Computed values

formula	space group	method	remark	result
AlCaSiO4F	C2/c	r2SCAN+D3(BJ)-ATM	-	static relative permittivity 9.0
VNbN2	Imm2	SevenNet-l3i5 (machine-learned potential)	-	lowest optical-branch frequency at the BZ center (negative for an imaginary mode) 118.9 cm-1
LaCdSi2	P-3m1	HSE06	-	density of states within about 0.2 eV of the Fermi energy 0.203 states/eV per atom; shear modulus (VRH average) 32.74 GPa; VRH Young's modulus 84.97 GPa; C11 127.8 GPa; C12 46.79 GPa; C13 44.24 GPa
Bi2Ag2SeSF4	Amm2	PBE0+SOC	doubtful: the cell and its end members may not have kept one structure	ΔH_mix relative to AgBiSF2 (Cmcm) and AgBiSeF2 (Cmcm) 0.786 meV per atom